Simulation summary

compound, space group, case, method, remark, result
La4Zn2O (001) surface, "I4/mmm, tetragonal", 14.6 Å film, HSE12, -, average DOS within approximately ±0.2 eV of the Fermi level 0.593 states/eV per atom
AgCu4Al3 (11-20) surface, "P3m1, trigonal", 5.5 Å film, HSE06, "doubtful: the k-mesh, or the interpolation on it, may be too coarse", average DOS within approximately ±0.2 eV of the Fermi level 0.292 states/eV per atom
RuFe2Al3 (110) surface, "P4/mmm, tetragonal", 8.2 Å film, HSE06, -, average DOS within approximately ±0.2 eV of the Fermi level 0.352 states/eV per atom; degree of spin polarisation around E_F 3.11 %; maximum local spin moment 2.956 μB
CaYRh2 (110) surface, "P4/mmm, tetragonal", 4.8 Å film, r2SCAN+D3(BJ)-ATM, -, average DOS within approximately ±0.2 eV of the Fermi level 0.560 states/eV per atom
ZrPdGe (010) surface, "P21/m, monoclinic", 7.9 Å film, r2SCAN+SOC, -, average DOS within approximately ±0.2 eV of the Fermi level 0.551 states/eV per atom
KRh2P2, I4/mmm, "(100) surface, 5.8 Å film", WC, -, average DOS within approximately ±0.2 eV of the Fermi level 0.737 states/eV per atom
LaIn3Bi2 (001) surface, "C2/c, monoclinic", 18.4 Å film, PBEsol, -, average DOS within approximately ±0.2 eV of the Fermi level 0.480 states/eV per atom
WRu2Si (110) surface, "P4/mmm, tetragonal", 8.1 Å film, r2SCAN, -, average DOS within approximately ±0.2 eV of the Fermi level 0.685 states/eV per atom